Computed values

| formula | method | nearest Se neighbor distance in the transition-state geometry of the most favorable hop [Å] | height above the topmost atom of the clean surface at the saddle point of the lowest-barrier hop [Å] | net atomic charge from Bader analysis at the saddle of the easiest hop [e] | adatom spin moment magnitude (Hirshfeld) at the lowest-barrier hopping saddle point [μ_B] |
|---|---|---|---|---|---|
| a single Ru adatom on monolayer WSe2 under 3% of biaxial tension | r²SCAN+rVV10 | 2.36 | 1.31 | 0.30 | 1.76 |